Calculated properties

With r2SCAN meta-GGA, we obtain for (V_N + H) near the interface of polar-oriented GaN with overlying Si3N4 (1.2 Å into the amorphous Si3N4 from interface 1, the Ga face, (0001), of GaN against Si3N4) (remark: one site in one model; the passivant doesn't stay bonded at the defect; not checked against measurements) a binding energy of H relative to an interstitial H 1.8 Å into the amorphous Si3N4, EF at the valence-band maximum of GaN (positive = bound) of -1.77 eV and a H binding energy, EF at the center of the GaN band gap, reference interstitial H 1.8 Å into amorphous Si3N4, positive when bound of -1.27 eV.

Calculations on the etch step (*N)SiF3 + H2O(g) → *NH + SiF3(OH)(g) (H2O breaking the last Si-N back bond; once the site has reacted with 2 HF; the site also has a dative bond to *NH2) on β-Si3N4(10-10) surface with 4.5 NH2 groups and 4.5 NH groups per nm² (1.32 nm² cell) with rev-vdW-DF2//r2SCAN+rVV10 (remark: r2SCAN+rVV10 missed its lab check on barriers; a higher saddle may lie on the way) yield an activation energy from the adsorbed state of 0.77 eV and a barrier height relative to the separated reactants of 0.15 eV.

With ωB97X-D3(BJ), we obtain for the vapor-phase conversion of RhCl3 into RhH(GeH3)Cl3 via GeH4 oxidative addition (remark: a ground state's spin is unsure; a species has a lower, rearranged form) a molar reaction entropy ΔrS at T = 298 K and p = 1 bar of -137.1 J/(mol K) and a ZPE contribution to the enthalpy of reaction of 8.3 kJ mol⁻¹.

With LAK on r2SCAN geometries, we obtain for an O atom (bonded to 3 In; to 4 In without the defect; 2.00 Å from the defect) at an O vacancy (charge 0; the missing O was bonded to 3 In; nearest metals In at 2.3 Å, In at 2.3 Å, In at 2.4 Å, In at 2.8 Å and In at 3.2 Å) in amorphous indium zinc oxide with an atomic In:Zn ratio of 5:1 (remark: such values missed their lab check; a learned potential made the glass) a C_Q (e²qQ/h) of ¹⁷O of 4.07 MHz.

With DFT (PBEsol), we obtain for the band of the symmetric Zn-O stretch of O bonded to Al and three Zn (mixed with the motion of the slab's own bonds; one mode per cell) at the reacting site before the step AlMe2* → AlMe* + Me* (earlier: AlMe3 monomer dissociates at its bond to Me) on clean a-InGaZnO4 (1.2 nm² cell) (remark: such values missed their lab check in r2SCAN+rVV10; one small patch, and a learned potential made the glass; less sure, as it couples to atoms that were held) a harmonic frequency of 503 1/cm.

With PBEsol on HSE06 geometries, we obtain for C replacing P next to a P monovacancy (C_P–V_P) in InP (charge +1, spin 1/2, about Cs symmetry, nucleus: In with 3 P at 2.52 Å, 4.43 Å from the atom with the most spin, mean of 2 alike) (remark: this charge is never the stable one; the isotropic part lacks core polarization) an isotropic hyperfine coupling constant a_iso for ¹¹⁵In of 85.3 MHz and an anisotropic ¹¹⁵In hyperfine interaction constant b (A∥ = a + 2b) of 39.3 MHz.

With optB88-vdW//rev-vdW-DF2, we obtain for N overlayer of adatoms on Al-terminated Ni2Al3(10-11) (1.21 nm² cell) (remark: not checked against measurements; the surface itself rearranges) an average formation energy per adsorbate at a coverage of 10.8 nm⁻², relative to gas-phase N2 of -1.58 eV.

Calculations on an O atom (bonded to 2 In and 1 Ga; 3.45 Å from the defect) at an O vacancy (charge 0; the missing O was bonded to 4 In; nearest metals In at 1.5 Å, In at 1.9 Å, In at 2.4 Å, In at 2.6 Å and In at 3.7 Å) in a-In–Ga–Zn–O with cation ratio In:Ga:Zn = 10:1:1 with LAK on r2SCAN geometries (remark: such values missed their lab check; a learned potential made the glass; includes a lasting rearrangement of the glass; the sign means little, as η is near 1) yield a C_Q (e²qQ/h) of ¹⁷O of 3.60 MHz.

Calculations on interfacial Mo in the Cu(111)/Ta-TaN(0001) coincidence interface (Ta-terminated TaN, WC structure type) (one solute atom per 0.66 nm², matched at 4:3 surface cells, rotated by 30°, TaN strained by -0.6% and -0.6%) with r2SCAN meta-GGA (remark: not checked against measurements; an idealized interface, with no sites tried inside the TaN) yield an energy change on moving the solute from a substitutional site in bulk Cu to the most stable segregation site of -1.13 eV.

Calculations on an O atom (neighbours Ga at 1.88 Å (which has 4 O), Ga at 2.09 Å (5 O), In at 2.15 Å (5 O)) in a-In–Ga–Zn–O with cation ratio In:Ga:Zn = 3:1:1 (defect-free, quenched sample 6) with r2SCAN meta-GGA (remark: not checked against measurements; a learned potential made the glass) yield an O 1s BE shift (initial state only) vs. mean O BE of the defect-free film of -0.35 eV.

Calculations on an Al atom (in C4H10Al; bonded to 2 C, and to Ge of the surface) of reacted AlEt3 (split into C4H10Al (on Ge) and C2H5 (on Ge)) on clean Ge(100)-p(2×2) with buckled dimers (coverage 0.78 per nm²) with HSE06 ΔSCF on r2SCAN+rVV10 geometries (remark: not checked against measurements; other products may be lower) yield an Al 2p3/2 BE shift vs. Al bonded to 3 C in AlEt3(g) of -1.09 eV.

With ωB97M-V/SMD//B3LYP-D4, we obtain for Si-H bond oxidation of SiH3-H by H2O2 together with F⁻ in water (3 further explicit waters, etchant at 1 mol/L, its parts already together, multistep oxidation) (remark: this method missed its lab check) an electronic complexation energy (reactant complex minus separated reactants) of -10.9 kJ mol⁻¹, an electronic energy of the first transition state (Si–O bond formation with 2 hydrogen transfers) with respect to the isolated reactants of 39.2 kJ mol⁻¹, an electronic energy ΔE of the addition intermediate referenced to the free reactants of 33.3 kJ mol⁻¹, an Eel(TS2) − Eel(separated reactants) for H-O bond formation, Si-H and O-O bond cleavage and H transfer of 91.7 kJ mol⁻¹ and an E_elec(PC) rel. to isolated reactants of -450.9 kJ mol⁻¹.

Calculations on one impact of a neutral 5 eV Cl atom on amorphous SiO2 with 1.4 free OH per nm² (incident along the normal, on a line that passes 0.34 Å from O 0.6 Å below the top and 1.46 Å from Si 1.2 Å below the top, slab at 0 K) with r2SCAN+rVV10 on r2SCAN geometries (remark: not checked against measurements; one trajectory, not a mean; a learned potential made the glass) yield an energy of the relaxed slab containing the Cl, plus the ejecta at rest, minus that of the untouched slab and the free projectile of -0.77 eV.

Calculations on SiH3Cl adsorbed on Si-terminated Mo3Si(110) precovered with 17.0 O per nm² (1.35 nm² cell) with rev-vdW-DF2 (remark: this method missed its lab check on clean surfaces; the surface itself rearranges; the layer rearranges into a lower form than its reference; it may split as it lands; the search may have missed a lower arrangement of the layer; may include a further rebuilding of the surface) yield an energy of adsorption (negative = exothermic) of -0.34 eV.

With optB88-vdW//rev-vdW-DF2, we obtain for CH3CH(CH3)NCHCH3 adsorbed on Al/Cu-terminated θ-CuAl2 (101) slab (remark: the same calculation in rev-vdW-DF2 missed its lab check) an energy of adsorption (negative = exothermic) of -1.41 eV and a formation energy (gas-phase references: CH4, NH3, H2) of 3.07 eV.

With PBEsol + spin-orbit coupling + Landauer transport, we obtain for interstitial C at the asymmetric 52.2° grain boundary (3 -4 0)/(2 -11 10) (Σ75) in fcc Ir (site ranked 1 of 160 from the most stable by a learned potential, 0.9 solute atoms per nm²) (remark: the same calculation in r2SCAN missed its lab check on pure metals' clean boundaries) a ΔRA relative to the clean boundary of 0.018 fΩ m², a resistance–area product (RA) of 0.629 fΩ m², an average reflection probability R for electrons incident from the (3 -4 0) grain of 55.2 %, an average reflection probability R for electrons incident from the (2 -11 10) grain of 54.6 % and a specific Landauer conductance (per unit area) of 0.8724 ×10¹⁵ S/m².

With rev-vdW-DF2//r2SCAN+rVV10, we obtain for the reaction Cd* + F* + H(Me2amd)(g) → Cd(Me2amd)* + HF(g) (Me2amd = N,N'-dimethylacetamidinate) at a top Cd atom (originally bonded to 7 F) on (111) CdF2 (1.50 nm² cell) (remark: not checked against measurements; a state may be metastable) a ΔE of ligand uptake of 0.16 eV.

Calculations on Zn-site-doped ZnTe (F-43m) with 2.8×10²⁰ Li atoms per cm³ (1.56% of that sublattice) (periodic array of neutral dopants, at the undoped r2SCAN+rVV10 lattice, no spin-orbit coupling) with TASK on r2SCAN geometries (remark: not checked against measurements) yield a calculated Eg (undoped host) of 2.624 eV.

Calculations on a N2_i molecule in a-In-Ga-Zn-O at an In:Ga:Zn atomic ratio of 2:2:1 (Fermi level at the conduction band minimum, against N2 gas) with r2SCAN meta-GGA (remark: a learned potential made the glass; not checked against measurements; without dispersion) yield a std. dev. of E_form over sites bordering voids at charge 0 of 0.44 eV.

Calculations on O interstitial near the amorphous SiO2/amorphous InGaZnO4 interface (1.2 Å into the amorphous InGaZnO4 from interface 1, bonded to 1 In + 1 O at charge +2, bonded to 2 Ga + 1 In at charge -2) with HISS (remark: one site in one model; includes a wider rearrangement of the stack; not converged with the cell's size; the same calculation in HSE06 missed its lab check) yield a thermodynamic charge-state transition energy (+2/+1) measured from the valence band top of amorphous InGaZnO4 of 1.48 eV.

Calculations on O on C's site near the interface of SiO2 on 4H-SiC(11-20) (2.5 Å into the 4H-SiC from interface 1) with r2SCAN meta-GGA (remark: one site in one model; shallow levels aren't counted) yield an equilibrium defect charge at EF − EV = 0, referenced to the 4H-SiC valence band of 1 e and a defect charge state with the Fermi level at the conduction band edge of 4H-SiC of 0.00 e.

With r2SCAN meta-GGA, we obtain for TiAl [P4/mmm] (L10 structure, in uniaxial strain normal to (001), lateral lattice held) (remark: not checked against measurements; run without spin, though a magnetic state lies lower at the highest stress; approximate; only a few wavevectors were tested) a Cauchy stress at the first lattice instability (soft-phonon type) of 9.00 GPa and a nominal tensile strain at the onset of instability of 5.4 %.

Calculations on tetragonal (P4mm) PbTiO3(001) sandwiched between RuO2-terminated SrRuO3(001) electrodes under short-circuit conditions (17 cation planes thick, ending in PbO, cubic perovskite SrRuO3 strained to fit the film, abrupt single-domain model, with Ca in place of all the outermost cations at its top interface) with PBEsol on r2SCAN+rVV10 geometries (remark: not checked against measurements; sensitive to spin; a band edge is near the Fermi level in r2SCAN+rVV10, so carriers may spill into the film) yield a difference in electron barrier height averaged over both contacts (upward minus downward polarisation) of -0.13 eV.

Calculations on a Ga atom (bonded to 4 O; 3.67 Å from the defect) at an O vacancy holding one H (charge +1; as H on metal; the missing O was bonded to 2 In and 2 Zn; nearest metals Zn at 2.0 Å, In at 2.3 Å, In at 2.3 Å, Zn at 3.0 Å and Zn at 3.1 Å) in a-In–Ga–Zn–O with cation ratio In:Ga:Zn = 2:1:3 with HSE06 on r2SCAN geometries (remark: such values missed their lab check; a learned potential made the glass) yield a ⁷¹Ga quadrupolar coupling constant C_Q of -9.2 MHz.

Calculations on Sr replacing Ga (Sr_Ga) in beta-Ga2O3 (on the 4i site with 6 O neighbours at a mean 2.00 Å) with HSE06 hybrid DFT yield a magnitude of the Sr displacement from its lattice site for defect charge +1 of 0.34 Å.

With LAK ΔSCF on r2SCAN geometries, we obtain for an O atom (of a hydroxyl; neighbours Ga at 1.91 Å (which has 5 O), In at 2.22 Å (5 O), Ga at 2.30 Å (5 O); H at 1.022 Å; 1.02 Å from the defect) at interstitial H (charge +1; as a hydroxyl; nearest metals Ga at 2.3 Å, In at 2.5 Å, In at 2.5 Å, Ga at 2.6 Å and Ga at 2.8 Å) in amorphous In-Ga-Zn oxide (In:Ga:Zn = 1:4:1) (remark: a learned potential made the glass; without the cell's charged background, about 0.2 eV higher per unit of positive charge) an O 1s core-level shift (CLS) from the mean O binding energy in the pristine film of 1.39 eV.

With r2SCAN on HSE06 geometries, we obtain for Al on Y's site next to Al on Y's site in cubic Y2O3 [Ia-3] (charge -1, spin 1/2, on the Y site with 6 O at a mean 2.28 Å and the Y site with 6 O at a mean 2.28 Å, about C1 symmetry, nucleus: O with 4 Y at 2.23 to 2.35 Å, 4.47 Å from the atom with the most spin) an electric quadrupole interaction constant eQV_zz/h of O-17 of -1.10 MHz and a Voronoi spin population of the atom of 0.065 electrons.

With RPBE ΔSCF on r2SCAN+rVV10 geometries, we obtain for a surface W atom (bonded to 10 W, and to Cl of the adsorbate; level with the adsorbate-free surface's top heavy atom; one of 8 alike) beside reacted SnCl4 (split into Sn (on W) and 4 × Cl (on W)) on pristine W(110) (coverage 0.88 per nm²) (remark: its lab check passed, but had no case like this; other products may be lower) a binding energy of the W 4f7/2 photoemission line (zero at the Fermi level, calibrated using one measured line) of 31.26 eV and a W 4f7/2 relative binding energy (substrate line set to zero) of -0.13 eV.

With RPBE//rev-vdW-DF2, we obtain for N(CH3)2* → CH3NCH2* + H* on Co/Si-terminated CoSi2(110) (remark: not checked against measurements) a reaction energy relative to isolated adsorbed species, without coadsorbate interactions of 0.12 eV.

With ωB97M-V/SMD//B3LYP-D4, we obtain for the reaction of the HF2⁻ anion with GeH(SiH3)2–OH (model compound for SiGe) that cleaves the Ge–O linkage in water (3 further explicit waters, etchant at 1 mol/L, associative path) (remark: this method missed its lab check) a Gibbs free energy barrier at 25 °C (largest rise from the reactants or any preceding minimum) of 43.8 kJ mol⁻¹, a log10 of the reaction rate per bond in 1/s from the Eyring equation at 25 °C with 1 M etchant of 5.1 and a common logarithm of the per-bond second-order rate constant k2 in L mol⁻¹ s⁻¹ (Eyring theory, 25 °C, infinite dilution) of 5.1.

Calculations on Ca/Si co-doped rocksalt Al0.67Sc0.33N with 8.33% Ca and 8.33% Si on the cation sites (stress-free, one quasi-random Al24Sc16Si4Ca4N48 cell) with HSE06 on r2SCAN+rVV10 geometries (remark: this method missed its lab check) yield a calculated band gap (counting any defect levels) of 1.8 eV.

Calculations on ferroelectric orthorhombic (Pca2_1) Hf0.5Zr0.5O2(111) sandwiched between short-circuited Pt(111) electrodes (6 cation planes thick, ordered alloy, fcc Pt strained to fit the film, abrupt single-domain model, polarization counted from cubic fluorite, with Nb in place of all the outermost cations and 1/2 O added for each outermost cation at its top interface, polarized toward the top interface, at the interface that the polarization points away from) with r2SCAN+rVV10 (remark: not checked against measurements; an electrode reconstructed; the film became distorted at an interface) yield a number of contacts from film Zr to electrode Pt, normalized by interface area of 8.8 per nm², a minimum d(Zr–Pt) across the interface (film Zr, electrode Pt) of 3.08 Å and an average Zr(film)–Pt(electrode) contact distance of 3.34 Å.